First-principles data

Na3NbO4 (sodium orthoniobate) (C2/m, monoclinic) was studied in r²SCAN+rVV10, where its ρ equals 3.32 g/cm^3 and its cohesive energy equals 5.12 eV atom⁻¹. Measurements on Na3NbO4 (form A, monoclinic, C2/m) find a density of 3.84 g/cm³ (X-ray density, Z = 8, X-ray powder diffraction).